First-principles data

At the r2SCAN level, Fe5Te4 in I4/m (remark: doubtful: it includes the strain energy of another functional's geometry) shows a formation energy from the elements of 0.0 eV atom⁻¹.
At the AM05 level, CrRu5Si4 in P4/mmm (remark: not the ground state; doubtful: it includes the strain energy of another functional's geometry) shows a formation energy from the elements of -0.6 eV atom⁻¹.
At the PBEsol level, Cs2PdHgBr6 in I4/mmm shows a formation energy from the elements of -1.1 eV atom⁻¹.
According to PBEsol, Ti4GaC2Se in P-6m2 has a formation energy from the elements of -1.0 eV atom⁻¹.
At the SevenNet-l3i5 (machine-learned potential) level, Ag2HgSnS4 in Ama2 shows a formation energy from the elements of -0.2 eV atom⁻¹.
According to r2SCAN, Ga3In3As4Sb2 in P3m1 has a formation energy from the elements of -0.3 eV atom⁻¹.
According to LAK, Sr2TiNbO6 in Fm-3m (remark: doubtful: it includes the strain energy of another functional's geometry) has a formation energy from the elements of -3.4 eV atom⁻¹.
According to PBEsol, Ba2Au2Sn in C2/c has a formation energy from the elements of -0.7 eV atom⁻¹.
According to MACE-MPA-0 (machine-learned potential), LaCuAl4Ge2 in R-3m has a formation energy from the elements of -0.4 eV atom⁻¹.
According to PET-OMAD-S+D3(BJ) (machine-learned potential), PbZn3Te4 in I-42m has a formation energy from the elements of -0.2 eV atom⁻¹.
At the PBEsol level, Pb4S2SeTe in R3m (R3m order with 10% unlike pairs) shows a formation energy from the elements of -0.5 eV atom⁻¹.
At the r2SCAN level, Sr2Fe2CP2 in C2/m shows a formation energy from the elements of -0.6 eV atom⁻¹.